Computed values

| compound | symmetry | theory | result |
|---|---|---|---|
| K3Tc4O12 | P4/mmm, no. 123 | r²SCAN+rVV10 | ΔEf -1.8 eV/atom |
| SrFe2Al4Si2 | P4/mmm | r²SCAN | maximum local magnetic moment 1.53 Bohr magnetons; saturation magnetization 0.00 T; absolute value of the spin polarization at EF 0.00 %; E(lowest non-FM order) − E(FM) -73 meV per magnetic atom |
| BiMnO(PO4) | P-1, no. 2 | r²SCAN+U | ΔEf -2.2 eV/atom |
| Ag2CuPTeSe3(110) | Pmn21, no. 31 | r²SCAN | E_surf 0.2 J/m^2 |
| Hf3Ti2PbB8 | P-6m2, no. 187 | r²SCAN | net magnetic moment μ 0.0 μ_B/atom |
| AgAuGa2Te4 | Pc, no. 7 | r²SCAN+rVV10 | mass density 6.65 g/cm3; formation energy with respect to competing phases 27 meV/atom; cohesive energy 3.14 eV/atom |
| BiSb3 | P21/m, no. 11 | r²SCAN | incompressibility 31 GPa |
| Ba3Nb5O14N | Cm | r²SCANh | ΔEf -3.0 eV/atom |